Within a collision-limit estimate on r²SCAN-D4//PBE0-D3(BJ), the gas-phase reaction AlMe2(NEtMe) → AlMe2 + NEtMe (remark: not checked against measurements) is found to have a log10 of an upper bound on the high-pressure rate constant in s⁻¹ at 200 °C of -20.7, a log10 of an upper bound on the high-pressure rate constant in s⁻¹ at 300 °C of -13.7 and a log10 of an upper bound on the high-pressure rate constant in s⁻¹ at 400 °C of -8.8.